| compound | space group | case | theory | DOS near EF (about ±0.2 eV) [states/eV per atom] |
|---|---|---|---|---|
| ZrCoNiSn | F-43m | (110) surface, 4.4 Å film | r2SCAN | 1.081 |